DFT results

Task: estimate the r2SCAN meta-GGA result for the (11-20) surface of PtSeTe in P3m1 (11.8 Å film).
Answer: work function 5.1 eV